| compound | symmetry | method | volume per atom [A^3/atom] |
|---|---|---|---|
| LiTmTa$_{5}$ | P4mm | r2SCAN | 20.0 |
| InWO3 | C2/c | r2SCAN | 13.7 |
| YIF$_{8}$ | I-4m2 | r2SCAN+rVV10 | 13.0 |
| NiSnSb2S6 | Pnnm | r2SCAN+rVV10 | 21.5 |